CaSnO3 (space group Pnma)
functional: r2SCAN+rVV10
ρ: 5.60 g/cm³
decomposition energy (negative if stable): -31 meV per atom
E_coh: 5.42 eV atom⁻¹
expt.: density 5.572 g/cm³ (perovskite type, X-ray cell volume)

Sc2Mo (space group No. 129), wavelength: 633, thickness: 10
functional: DFT-PBEsol
b* component in CIE L*a*b* color space: 3
chroma: 3
fraction of incident solar radiation absorbed by a flat surface: 39 %
daylight transmittance at a film thickness of 10 nm: 23 %
width of the hyperbolic energy window: 0.00 eV
difference in reflectivity between polarization directions at a wavelength of 633 nm: 7 points

Zn3BeS4 (space group No. 160)
functional: Boltzmann equation in r2SCAN+rVV10
fraction of the phonon thermal conductivity carried by interband tunneling at 300 K (r2SCAN BTE): 1.69 %
ratio of κL in the most conductive direction to that in the least conductive at 300 K (Boltzmann transport, r²SCAN): 1.19
smallest principal value of the lattice thermal conductivity tensor at 300 K from the Boltzmann transport equation with r²SCAN: 17.75 W/(m K)
mean relative phonon linewidth at 300 K (BTE, r2SCAN): 1.00 %
average lattice thermal conductivity at 300 K (r2SCAN+rVV10): 20.05 W/(m K)

ScHfN2 (space group I41/amd), spin-orbit: if heavy
functional: Eliashberg theory (on r2SCAN's linear response, with PBEsol's spin-orbit correction)
superconducting transition temperature from isotropic Eliashberg theory: 2.1 K
superconducting transition temperature from anisotropic Eliashberg theory in r2SCAN, including any correction for spin-orbit coupling: 2.3 K
electron-phonon coupling parameter λel-ph: 0.48
Allen-Dynes logarithmic average frequency ωln (r2SCAN, any SOC correction included): 36.9 meV
r2SCAN electronic specific heat coefficient γ, including any spin-orbit correction: 3.16 mJ/(mol K²)
clean-limit λL (r2SCAN, SOC-corrected where applicable): 36 nm

Li3Sr3Ni4N4 (space group No. 71)
functional: DFT (LDA)
shear modulus of elasticity: 40 GPa
Young's modulus (Y): 105 GPa

AgCuHgGeTe4 (space group I-4)
functional: DFT-HSE06
remark: without spin-orbit coupling
calculated electronic band gap: 0.28 eV

Mn2Pd4AlSn (space group No. 166)
functional: DFT-r2SCAN
heat of formation: -0.62 eV atom⁻¹

Zr2NTe (space group No. 160)
functional: DFT-r2SCAN
heat of formation: -1.28 eV atom⁻¹

Cu2BeGeSe4 (space group I-4)
functional: DFT-HSE06
calculated minimum vertical gap between the valence and conduction bands: 1.57 eV
ρ: 5.33 g/cm³
decomposition energy (negative if stable): -9 meV per atom

CoIn4 (space group No. 123)
functional: r2SCAN+rVV10
a-axis plasma frequency: 5.52 eV
Drude plasma frequency for E ∥ b: 5.52 eV
ωp,c: 3.92 eV
highest Drude plasma frequency along any direction: 5.52 eV

YHf2B6 (space group No. 191)
functional: DFT-r2SCAN
median-to-maximum ratio of the plasma frequencies along the three principal axes: 1
fraction of incident solar radiation absorbed by a flat surface: 51 %
daylight transmittance at a film thickness of 10 nm: 28 %
quasi-static Q_LSPR (−ε1/ε2) at 633 nm: 0.00
reflectance (633 nm): 42 %
difference in reflectivity between polarization directions at a wavelength of 633 nm: 2 points

CaGeTe2 (space group No. 6)
functional: DFT-r2SCAN
bulk modulus B0: 33 GPa